With DD-RSH-CAM, we obtain for a substitutional Ru impurity at the Ge site in cristobalite-like germanium(IV) selenide [#122] a r_min(Ru–Se), charge state q = +1 of 2.29 angstrom, an off-centre displacement of the Ru atom at charge +1 of 0.02 angstrom, a r_min(Ru–Se), charge state q = 0 of 2.31 angstrom, an off-centre displacement of the Ru atom at charge 0 of 0.01 angstrom, a r_min(Ru–Se), charge state q = -1 of 2.34 angstrom and an off-centre displacement of the Ru atom at charge -1 of 0.27 angstrom.

With DD-RSH-CAM, we obtain for a substitutional Ru impurity at the Mg site in ordered Mg0.125Zn0.875Se [#216] (ordered phase of the alloy) a r_min(Ru–Se), charge state q = +2 of 2.34 angstrom, an off-centre displacement of the Ru atom at charge +2 of 0.03 angstrom, a r_min(Ru–Se), charge state q = +1 of 2.38 angstrom, an off-centre displacement of the Ru atom at charge +1 of 0.09 angstrom, a r_min(Ru–Se), charge state q = 0 of 2.53 angstrom and an off-centre displacement of the Ru atom at charge 0 of 0.01 angstrom.